r²SCAN predicts that S substituting for Rh at the coincidence interface of RhAl(110) with O-terminated α-quartz SiO2(0001) (one solute atom per 1.25 nm², matched at 10:6 surface cells, rotated by 0°, SiO2 strained by 0.9% and -1.1%) (remark: this method missed its lab check; an idealized interface, with no sites tried inside the SiO2; the partner has distorted; the fracture surfaces are metastable; the conductor would break within itself first; the bare oxygen-rich face may have a lower form) has a Rice-Wang change in the work of separation per solute atom (negative if embrittling) (solute on the RhAl fracture surface) of -0.72 eV and a change in the work of separation per area (solute on the RhAl fracture surface) of -0.09 J/m². GGA-PBEsol gives Cl impurity at the (10-13) symmetric tilt boundary with [1-210] tilt axis in hexagonal close-packed Ru (one solute atom per 0.67 nm²) (remark: only its sign in r2SCAN was checked against measurements) a Rice-Wang change in the work of separation per solute atom (negative if embrittling) (solute left where the cleavage finds it) of -4.11 eV. rev-vdW-DF2 predicts that interstitial N at the coincidence interface of NiAl(110) with two sheets of graphene (one solute atom per 1.04 nm², matched at 9:20 surface cells, rotated by 30°, graphene strained by 0.8% and -1.2%) (remark: the same calculation in r2SCAN missed its lab check; an idealized interface, with no sites tried inside the graphene) has a Rice-Wang change in the work of separation per solute atom (negative if embrittling) (solute on the graphene fracture surface) of 4.62 eV. RPBE gives Zn substituting for Si at the (011) twin boundary in C54 TiSi2 (one solute atom per 1.13 nm², with a the shortest axis and c the longest) (remark: not checked against measurements; the fracture surfaces are metastable) a Rice-Wang change in the work of separation per solute atom (negative if embrittling) (solute at its most stable site on either fracture surface) of -0.74 eV.